KF [Fm-3m] / DFT (PBEsol) / unit-cell parameter a 5.291 Å / theoretical density 2.605 g cm⁻³ / mean nearest-neighbour (NN) spacing 2.645 Å / shortest interatomic distance d_min 2.645 Å [observed: a = 5.33 Å (sodium chloride structure, 298 K), density 2.49 g/cm³ (initial density of shock specimen)]
NbMoSe3Te [P3m1], under +0.8% of biaxial strain in the (0001) plane (on the ordered crystal's own axes) / r2SCAN+rVV10 (remark: doubtful) / density of states within about 0.4 eV of the Fermi energy 0.438 states/eV per atom
In2Pt8As [No. 123] / revTPSS / density of states within about 0.4 eV of the Fermi energy 0.467 states/eV per atom
ordered Zr0.5Ti0.5Si [No. 31], bismuth atom occupying a silicon lattice site (next to 2 Si, 4 Ti and 3 Zr), 1 in 16 / PET-OMAD-S (machine-learned potential) / energy of substitution 2.90 eV
alpha-SnO [P4/nmm], sheet, 5 layers / rVV10 / electron affinity 4.17 eV [observed: SnO (P4/nmm): electron affinity 3.8 eV (printed film about 4 nm thick, UPS)]
CuRuTi2 [No. 123] / MACE-MPA-0 (machine-learned potential) / average volume per atom 14.4 Å³ per atom
diamond cubic Si [Fd-3m], neutral Cu interstitial, 32-atom cell / SCAN (remark: doubtful) / total magnetic moment per cell 0.389 μ_B / maximum local spin moment 0.031 μ_B
Al4CuRu [No. 97], (100) facet, 9.0 Å film / vdW-DF-cx / work function φ 4.41 eV